Computed values

## TaNbP2 (space group Pmm2)
LDA results
cell volume per atom: 15.3 Å³/atom